DFT results

Calculations on the Pt_Ge defect in α-GeSe with r²SCAN+rVV10 yield a QTAIM charge of the Pt atom with the defect in the 0 charge state of -0.16 e, a QTAIM charge of the Pt atom with the defect in the -2 charge state of -0.32 e and a QTAIM charge of the Pt atom with the defect in the -3 charge state of -0.43 e.